Calculated properties

180° wall with an (100) wall plane in the polar o-phase (Pca2_1) of ZrO₂, wall preserving the tetragonal pattern and polar-layer alignment, Δa/a = 0% and Δb/b = +1.5% at right angles to the polar axis by PBEsol (remark: not checked against measurements) => σ_DW 162.2 mJ/m², energy barrier for collective wall migration by one step (O remains in its cation tetrahedron) 79.4 mJ/m², change of P across the DW, with O remaining inside its cation tetrahedron 103.7 μC/cm²